Computed values

GGA-PBEsol gives Ti substituting for Hf (8-fold site) in hexagonal Hf5GaSn3 [P6_3/mcm] (substituted fraction x = 1/20) a N(E) within ~0.4 eV of EF of 0.563 states/eV per atom.
GGA-PBE predicts that a neutral S vacancy in a sheet of MoS2 (36-atom cell, Mo-rich) has a defect formation energy of 1.33 eV.